1. alpha-quartz SiO2 (P3221), F on O's site next to F on O's site, charge -1, spin 1/2, about C1 symmetry, nucleus: O with 2 Si at 1.59 to 1.68 Å, 3.71 Å from the atom with the most spin: DD-PBE0 on HSE06 geometries (remark: this charge is never the stable one) isotropic part of the ¹⁷O hyperfine tensor -48.5 MHz, A_dip(¹⁷O) (A∥ = A_iso + 2A_dip) -8.17 MHz, ¹⁷O quadrupolar coupling constant CQ -4.87 MHz, Voronoi atomic spin population ρ 0.055 electrons
2. monoclinic HfO2, Al replacing Hf adjacent to a vacant O site, charge +2, spin 1/2, on the O site with 3 Hf at a mean 2.08 Å, about C1 symmetry, nucleus: O with 1 Al at 1.85 Å and 2 Hf at 2.08 to 2.18 Å, 2.39 Å from the atom with the most spin: hybrid DFT (HSE06) isotropic part of the ¹⁷O hyperfine tensor -32.5 MHz, A_dip(¹⁷O) (A∥ = A_iso + 2A_dip) -19.4 MHz, ¹⁷O quadrupolar coupling constant CQ -2.49 MHz, quadrupole asymmetry parameter 0.89, Voronoi atomic spin population ρ 0.113 electrons, s-orbital spin population in the atom's PAW sphere 0.005 electrons